{"compound": "BaEuCu2Se2F2", "space_group": "P4mm, no. 99", "method": "r²SCAN", "nearest-neighbour Eu–F distance [Å]": 2.49, "nearest-neighbour Cu–Se distance [Å]": 2.50, "nearest-neighbour Ba–F distance [Å]": 2.63}
{"compound": "KAlH4P4O14", "space_group": "P-1, no. 2", "method": "r2SCAN+rVV10", "ratio of bulk to shear moduli (K/G)": 1.52, "speed of sound (longitudinal) [km s⁻¹]": 5.54, "speed of sound (transverse waves) [km s⁻¹]": 3.28, "average speed of sound [km s⁻¹]": 3.64, "T_Debye [K]": 489, "κ_min [W/m·K]": 1.4}
{"compound": "Ag2BiS3", "space_group": "P-1, no. 2", "method": "r²SCAN", "remark": "metallic, and in good metals electrons carry most of the heat", "ratio of bulk to shear moduli (K/G)": 2.50, "speed of sound (longitudinal) [km s⁻¹]": 3.09, "speed of sound (transverse waves) [km s⁻¹]": 1.58, "average speed of sound [km s⁻¹]": 1.77, "T_Debye [K]": 190, "κ_min [W/m·K]": 0.45}
{"compound": "CeScI4", "space_group": "P2/m", "method": "r2SCAN+rVV10", "spontaneous magnetization [T]": 0.15, "DOS spin polarization at EF [%]": 76}
{"compound": "K4Os2OCl10", "space_group": "I4/mmm", "method": "r2SCAN shifted to the HSE06 gap + spin-orbit coupling", "no(589 nm)": 1.91, "refractive index nc at 589 nm": 4.83}
{"compound": "CsSmTiS4", "space_group": "P21/m, no. 11", "method": "r2SCAN+rVV10", "effective mass of electrons [m_e]": 2.30}
{"compound": "SrCuBr3", "space_group": "Pna21, no. 33", "method": "r2SCAN+rVV10", "unsigned quadrupole coupling constant (QCC) of Cu [MHz]": 48.2, "highest pure quadrupole resonance frequency of copper [MHz]": 24.1}
{"compound": "HoAu", "space_group": "Cmcm, no. 63", "method": "r²SCAN", "elastic constant C44 [GPa]": 33.9, "elastic constant C55 [GPa]": 51.0, "elastic constant C66 [GPa]": 1.4}
{"compound": "Sr4Ir", "space_group": "I41/amd, no. 141", "method": "r²SCAN", "N(EF) [per eV per atom]": 0.61}
{"compound": "Na7O2I2Cl", "space_group": "I4/mmm", "method": "r²SCAN", "O 2p PDOS per atom integrated over occupied states": 5.4, "O 2p-band center vs. VBM (occupied states) [eV]": -0.23, "I 5p PDOS per atom integrated over occupied states": 5.7, "I 5p-band center vs. VBM (occupied states) [eV]": -2.40, "Cl 3p PDOS per atom integrated over occupied states": 5.7, "Cl 3p-band center vs. VBM (occupied states) [eV]": -3.46}
{"compound": "Ca2Ag3Sn2", "space_group": "C2/m, no. 12", "method": "r²SCAN", "small-sphere absorption in water over the 400–700 nm range [μm²/μm³]": 19, "small-sphere absorption in water over the 700–1350 nm range [μm²/μm³]": 5.2}
{"compound": "PdGeTe4", "space_group": "P2/m", "method": "r2SCAN+rVV10", "Pd-4d N(EF) per eV per Pd atom": 0.27, "Ge-4s N(EF) per eV per Ge atom": 0.13, "Ge-4p N(EF) per eV per Ge atom": 0.16, "Te-5s N(EF) per eV per Te atom": 0.028, "Te-5p N(EF) per eV per Te atom": 0.44}